Computed values

Calculations on Y3PS2(11-20) surface (P-3m1, no. 164) (5.8 Å thick) with r²SCAN yield an electronic DOS in a window of about ±0.2 eV centered on the Fermi energy of 0.348 states/eV per atom.

With DFT-LDA, we obtain for Ga2SnI6 (R3, no. 146) (remark: doubtful: it includes the strain energy of another functional's geometry) a formation enthalpy of -0.78 eV per atom.

With HSE, we obtain for a neutral native Ge interstitial in V10Ge7 (P-31m, no. 162) (V-rich limit, 34-atom supercell) (remark: doubtful: it includes the strain energy of another functional's geometry) a formation energy of 1.84 eV.

Calculations on FePdP(100) surface (P4/nmm, no. 129) (5.4 Å thick) with MGGAC yield a net spin moment of 0.81 Bohr magnetons per atom.

Calculations on substitutional Au on the Pd site in MgPd2Ag (P4/mmm, no. 123) (1 out of 16) with DFT-LDA (remark: doubtful: the average over energy may be far from the value at the Fermi level itself, and can even change the other way) yield an electronic DOS in a window of about ±0.4 eV centered on the Fermi energy of 0.344 states/eV per atom.

Calculations on neutral Sc on the Y site in Y2ScNiCu2Al3 (Amm2, no. 38) (36-site supercell) with HSE yield an electronic DOS in a window of about ±0.4 eV centered on the Fermi energy of 0.556 states/eV per atom.

With r²SCAN+D4+SOC, we obtain for the neutral Br vacancy in CsInBr3 (R-3, no. 148) (pure-element reservoirs, 30-atom supercell) (remark: doubtful: it includes the strain energy of another functional's geometry) a formation energy of 2.55 eV.

With DFT-LDA, we obtain for the (110) surface of Zr6C5 (C2/m) (4.7 Å film) (remark: doubtful: it includes the strain energy of another functional's geometry) a surface energy of 2.88 J m-2.

Calculations on a neutral Yb-on-In antisite in Yb2Pd2In (P4/mbm) (40-atom cell, from the pure elements) with PET-OMat-S (machine-learned potential) (remark: doubtful: it relaxed to a cell whose proportions differ from the given one's by over 8%) yield a formation energy of 0.14 eV.

Calculations on HfZrZn4(100) surface (Immm, no. 71) (6.4 Å thick) with PET-OMAD-S (machine-learned potential) yield a surface energy of 1.70 J m-2.

With HSE, we obtain for neutral Zn on the Pd site (site 3 of 3) in Ba2Pd4Zn3Ga (P-4m2, no. 115) (pure-element reservoirs, 30-atom supercell) (remark: doubtful: it includes the strain energy of another functional's geometry) a formation energy of 1.38 eV.

Calculations on a neutral P-on-As antisite (next to 3 Ga and 1 In) in In3Ga2P2As3 (Cm) (30-atom cell, from the pure elements) with GGA-PBEsol yield a formation energy of -0.05 eV.

Calculations on Sc5ZrRh4(110) surface (P4/mmm, no. 123) (6.8 Å thick) with DFT-LDA yield an E_vac − E_F of 3.56 eV.

Calculations on substitutional Ge on the Sb site in Sc2SbO2 (I4/mmm, no. 139) (1 out of 5) with HSE yield an electronic DOS in a window of about ±0.4 eV centered on the Fermi energy of 0.138 states/eV per atom.

Calculations on Ca3AuIn3Ge2(10-10) surface (P-62m, no. 189) (12.7 Å thick) with PET-OMat-S (machine-learned potential) yield a surface energy of 0.73 J m-2.

With TM, we obtain for a nanosheet of HfTaS3Se (Pm, no. 6) (N = 2 layers) an electronic DOS in a window of about ±0.2 eV centered on the Fermi energy of 0.384 states/eV per atom.